With r2SCAN, we obtain for Ba3Y4O9 (space group R3, rhombohedral) a heat of formation of -3.47 eV atom⁻¹. With r2SCAN, we obtain for ScIr2Ga (space group Fm-3m, cubic) a heat of formation of -0.88 eV atom⁻¹. With HSE06, we obtain for In3P2Sb (space group Cm, monoclinic) a heat of formation of -0.25 eV atom⁻¹. Calculations on Ca2Zn3Se3TeS (space group Cm, monoclinic) with r2SCAN yield a heat of formation of -1.25 eV atom⁻¹. Calculations on Rb3AuC4N4 (space group R3c, rhombohedral) with PET-MAD-S 1.6 (machine-learned potential) yield a heat of formation of -0.26 eV atom⁻¹. With HSE06, we obtain for Ta3Nb5AlGaGe2 (space group P1) a heat of formation of -0.40 eV atom⁻¹. With LAK, we obtain for CuAlO2 (space group R-3m, rhombohedral) a heat of formation of -2.10 eV atom⁻¹. With PBEsol, we obtain for Cs2RuBr6 (space group Fm-3m) a heat of formation of -1.16 eV atom⁻¹. Calculations on In5GaP5As (space group Pmm2, orthorhombic) with PBEsol+D3(BJ) (remark: doubtful: it includes the strain energy of another functional's geometry) yield a heat of formation of -0.15 eV atom⁻¹. With TM, we obtain for NbIr3Si4 (space group R3) (remark: doubtful: it includes the strain energy of another functional's geometry) a heat of formation of -0.57 eV atom⁻¹. Calculations on Cs2SnCl4Br2 (space group I4/mmm, tetragonal) with r2SCAN yield a heat of formation of -1.72 eV atom⁻¹. Calculations on KLaS2 (space group P6_3/mmc, hexagonal) with PBEsol yield a heat of formation of -1.93 eV atom⁻¹. With mBEEF, we obtain for Mg6SiAl (space group P4/mmm) a heat of formation of 0.04 eV atom⁻¹. Calculations on Ca3NSb (space group P6_3/mmc, hexagonal) with PBEsol yield a heat of formation of -1.11 eV atom⁻¹. With MACE-MPA-0 (machine-learned potential), we obtain for NaAg2InCl6 (space group R3, rhombohedral) a heat of formation of -1.10 eV atom⁻¹. Calculations on Pb5Si2C (space group P3m1, trigonal) with LDA yield a heat of formation of 0.58 eV atom⁻¹. With HSE06+D3(BJ), we obtain for NaSbS3 (space group Cmc2_1, orthorhombic) a heat of formation of -0.50 eV atom⁻¹. With r2SCAN+rVV10, we obtain for ordered CdSn0.5Si0.5P2 (space group I-4, tetragonal) a heat of formation of -0.22 eV atom⁻¹. With HSE06, we obtain for TiMoSi3C5 (space group P3m1, trigonal) a heat of formation of 0.04 eV atom⁻¹. Calculations on Na2PbGeTe2Se2 (space group Fmm2) with r2SCAN+rVV10 yield a heat of formation of -0.69 eV atom⁻¹. With PBEsol+SOC, we obtain for LaYGaAl (space group F-43m) a heat of formation of -0.48 eV atom⁻¹. With r2SCAN, we obtain for Sr2IrRhIn4 (space group Amm2, orthorhombic) a heat of formation of -0.56 eV atom⁻¹. Calculations on TiAuAl (space group P-6m2, hexagonal) with r2SCAN+rVV10 yield a heat of formation of -0.50 eV atom⁻¹. With PBEsol, we obtain for CsKNa2Te2 (space group P4mm) a heat of formation of -0.99 eV atom⁻¹. With HSE06, we obtain for Li2AcBSe3S (space group Cm, monoclinic) a heat of formation of -1.35 eV atom⁻¹. With PBEsol, we obtain for LaBiScAlO6 (space group R3, rhombohedral) a heat of formation of -2.88 eV atom⁻¹. With r2SCAN, we obtain for Cu2CdGeTe2Se2 (space group C2) a heat of formation of -0.31 eV atom⁻¹. With PET-OMAD-S (machine-learned potential), we obtain for Sr4PN3 (space group Cm, monoclinic) a heat of formation of -0.69 eV atom⁻¹. With HSE06, we obtain for Ti5Mo (space group P-3m1, trigonal) a heat of formation of 0.10 eV atom⁻¹. With PBEsol, we obtain for Cu3TaS3Te (space group R3m) a heat of formation of -0.54 eV atom⁻¹. Calculations on ordered Sc0.25In0.5Al0.25N (space group R-3m, rhombohedral) with PET-OMat-S (machine-learned potential) yield a heat of formation of -0.57 eV atom⁻¹. Calculations on SrCu2Al (space group P6_3/mmc, hexagonal) with HSE06 yield a heat of formation of -0.24 eV atom⁻¹.